Calculated properties

MnZn2As2 (Pmmn), pair: Mn Zn by a learned potential, in random cells that it relaxed and DFT didn't -> ordering energy by a learned potential -6 meV per atom
NaYCu2O4 (No. 123), pair: Na Y by a learned potential, in random cells that it relaxed and DFT didn't -> ordering energy by a learned potential 51 meV per atom